Computed values

Calculations on an ultrathin sheet of indium monosulfide (InS) (space group P-6m2) (2 layers) with r2SCAN+D3(BJ) yield a VBM depth below vacuum of 6.35 eV.

With r2SCAN+D3(BJ), we obtain for an ultrathin sheet of arsenic trioxide (As₂O₃) (space group Fdd2) (1 layer) an average nearest-neighbour interatomic distance of 1.782 Å, a geometric thickness (center to center of the outermost atoms) of 1.635 Å, a lattice parameter along the a axis of 4.483 Å and a b-axis lattice constant of 8.493 Å.

Calculations on an AlInSb₂(11-20) slab (space group R3m) (9.1 Å film) with HSE06@PBE yield a VBM depth below vacuum of 5.00 eV.

With PBEsol, we obtain for a neutral Mo-on-Se antisite in a sheet of MoSSe (36-atom cell) a geometric thickness (center to center of the outermost atoms) of 3.502 Å, an average outward relaxation of the first-neighbor shell around the defect of 0.019 Å and a greatest distance moved by any host atom of 0.157 Å.